DFT results

compound	system	method	remark	⁶⁹Ga Fermi-contact hyperfine constant [MHz]	smallest-magnitude ⁶⁹Ga A-tensor principal value [MHz]	principal value of A(⁶⁹Ga) with the second-largest magnitude [MHz]	principal ⁶⁹Ga hyperfine coupling constant of largest magnitude [MHz]
amorphous Ga-Zn-O with Ga:Zn = 2:1	Ga atom (neighbours O at 1.81, 1.81, 1.92 and 1.93 Å; nearest metal Zn at 2.85 Å; 3.94 Å from the defect) at an O vacancy (charge +1; the missing O was bonded to 2 Ga and 1 Zn; nearest metals Zn at 1.6 Å, Ga at 1.7 Å, Ga at 2.7 Å, Ga at 3.2 Å and Ga at 3.5 Å)	LAK on r2SCAN geometries	not checked against measurements; a learned potential made the glass; the isotropic part lacks core polarization; this form is never the stable one in HSE06	-12.4	-11.8	-12.5	-12.7
amorphous multicomponent oxide with In, Ga and Zn cations in a mole ratio of 1:3:2	Ga atom (neighbours O at 1.82, 1.83 and 1.90 Å; H at 1.63 Å; nearest metal In at 3.04 Å; 1.63 Å from the defect) at an O vacancy holding one H (charge 0; as H on metal; the missing O was bonded to 2 In and 1 Ga; nearest metals In at 1.7 Å, In at 2.0 Å, Ga at 2.2 Å, Zn at 3.4 Å and Zn at 3.5 Å)	HSE06 on r2SCAN geometries	not checked against measurements; a learned potential made the glass; this method's Ga and In couplings were 30 to 70% too small in two measured radicals; the isotropic part lacks core polarization; this form is never the stable one in HSE06	163	148	150	192
low-density a-InGaZnO4 model with ρ = 5.24 g·cm⁻³	Ga atom (neighbours O at 1.87, 1.90, 1.92, 1.93 and 1.98 Å; nearest metal Ga at 2.70 Å; 4.94 Å from the defect) at an O vacancy (charge +1; the missing O was bonded to 1 In, 1 Ga and 1 Zn; nearest metals In at 2.3 Å, Zn at 2.6 Å, Zn at 2.8 Å, Ga at 2.9 Å and In at 3.1 Å)	DFT (r2SCAN)	not checked against measurements; a learned potential made the glass; it may ionize in a larger cell; this method's Ga and In couplings were 30 to 70% too small in two measured radicals; the isotropic part lacks core polarization; this form is never the stable one in HSE06	94.1	91.3	91.6	99.4
amorphous multicomponent oxide with In, Ga and Zn cations in a mole ratio of 1:2:1	Ga atom (neighbours O at 1.82, 1.87, 1.90 and 1.93 Å; nearest metal Zn at 3.20 Å; 2.46 Å from the defect) at interstitial H (charge 0; as H on metal; nearest metals Zn at 1.8 Å, Ga at 2.5 Å, Ga at 2.9 Å, Ga at 3.0 Å and Ga at 3.1 Å)	HSE06 on r2SCAN geometries	a learned potential made the glass; this method's Ga and In couplings were 30 to 70% too small in two measured radicals; the isotropic part lacks core polarization; this form is never the stable one in HSE06	-48.9	-48.4	-49.1	-49.2
amorphous Ga-Zn-O with Ga:Zn = 1:1	Ga atom (neighbours O at 1.80, 1.82 and 1.83 Å; nearest metal Ga at 3.06 Å; 1.78 Å from the defect) at an O vacancy (charge +1; the missing O was bonded to 3 Ga; nearest metals Ga at 1.8 Å, Ga at 2.0 Å, Ga at 2.1 Å, Zn at 3.3 Å and Zn at 3.6 Å)	HSE06 on r2SCAN geometries	not checked against measurements; a learned potential made the glass; this method's Ga and In couplings were 30 to 70% too small in two measured radicals; the isotropic part lacks core polarization; this form is never the stable one in HSE06	218	192	194	267
a-Ga2O3	Ga atom (neighbours O at 1.90, 1.91 and 1.91 Å; H at 2.13 Å; nearest metal Ga at 2.96 Å; 1.97 Å from the defect) with the most spin in its sphere at an O vacancy holding one H (charge 0; as H on metal; the missing O was bonded to 3 Ga; nearest metals Ga at 1.8 Å, Ga at 2.0 Å, Ga at 2.2 Å, Ga at 3.2 Å and Ga at 3.3 Å)	DFT (r2SCAN)	not checked against measurements; a learned potential made the glass; this method's Ga and In couplings were 30 to 70% too small in two measured radicals; the isotropic part lacks core polarization; this form is never the stable one in HSE06	4523	4452	4452	4665
amorphous In-Ga-O with In:Ga = 1:5	Ga atom (neighbours O at 1.83, 1.84, 1.85 and 1.87 Å; H at 2.13 Å; nearest metal Ga at 2.78 Å; 2.13 Å from the defect) at interstitial H (charge 0; as H on metal; nearest metals Ga at 2.1 Å, Ga at 2.2 Å, Ga at 2.9 Å, Ga at 2.9 Å and In at 3.1 Å)	LAK on r2SCAN geometries	a learned potential made the glass; the structure isn't a minimum in HSE06; the isotropic part lacks core polarization; this form is never the stable one in HSE06	-112	-105	-113	-119
amorphous In-Ga-Zn oxide (In:Ga:Zn = 2:1:2)	Ga atom (neighbours O at 1.86, 1.86, 1.87 and 1.92 Å; H at 1.99 Å; nearest metal Zn at 2.89 Å; 1.99 Å from the defect) at interstitial H (charge 0; as H on metal; nearest metals Zn at 1.7 Å, Ga at 2.0 Å, In at 2.9 Å, In at 3.0 Å and Ga at 3.2 Å)	LAK on r2SCAN geometries	a learned potential made the glass; the structure isn't a minimum in HSE06; the isotropic part lacks core polarization; this form is never the stable one in HSE06	-113	-108	-115	-116
amorphous multicomponent oxide with In, Ga and Zn cations in a mole ratio of 2:3:1	Ga atom (neighbours O at 1.81, 1.81 and 1.83 Å; nearest metal Ga at 3.12 Å; 1.88 Å from the defect) at an O vacancy holding one H (charge 0; as H on metal; the missing O was bonded to 1 In and 2 Ga; nearest metals Ga at 1.8 Å, Ga at 1.9 Å, In at 2.2 Å, Ga at 3.5 Å and Ga at 3.8 Å)	DFT (r2SCAN)	not checked against measurements; a learned potential made the glass; this method's Ga and In couplings were 30 to 70% too small in two measured radicals; the isotropic part lacks core polarization; this form is never the stable one in HSE06	366	332	333	434
amorphous In-Ga-O with In:Ga = 1:1	Ga atom (neighbours O at 1.87, 1.88, 1.88, 1.93 and 2.11 Å; nearest metal Ga at 3.12 Å; 5.09 Å from the defect) at an O vacancy holding one H (charge 0; as H on metal; the missing O was bonded to 3 In and 1 Ga; nearest metals In at 1.6 Å, Ga at 2.2 Å, In at 2.3 Å, In at 3.3 Å and Ga at 3.6 Å)	HSE06 on r2SCAN geometries	not checked against measurements; a learned potential made the glass; this method's Ga and In couplings were 30 to 70% too small in two measured radicals; the isotropic part lacks core polarization; this form is never the stable one in HSE06	25.2	23.3	23.6	28.7
amorphous Ga-Zn-O with Ga:Zn = 5:1	Ga atom (neighbours O at 1.89, 1.93, 1.94, 1.99 and 2.06 Å; nearest metal Zn at 2.69 Å; 3.8 Å from the defect) at an O vacancy (charge +1; the missing O was bonded to 3 Ga; nearest metals Ga at 1.6 Å, Ga at 1.7 Å, Ga at 2.6 Å, Ga at 3.3 Å and Ga at 3.4 Å)	LAK on r2SCAN geometries	not checked against measurements; a learned potential made the glass; the structure isn't a minimum in HSE06; the isotropic part lacks core polarization; this form is never the stable one in HSE06	-13.9	-13.5	-14.0	-14.3
amorphous In-Ga-O with In:Ga = 2:1	Ga atom (neighbours O at 1.84, 1.85 and 1.87 Å; nearest metal Ga at 3.07 Å; 1.89 Å from the defect) with the most spin in its sphere at an O vacancy (charge +1; the missing O was bonded to 2 In and 2 Ga; nearest metals Ga at 1.8 Å, Ga at 1.9 Å, In at 2.6 Å, In at 2.9 Å and Ga at 3.4 Å)	LAK on r2SCAN geometries	not checked against measurements; a learned potential made the glass; the isotropic part lacks core polarization; this form is never the stable one in HSE06	1623	1553	1555	1760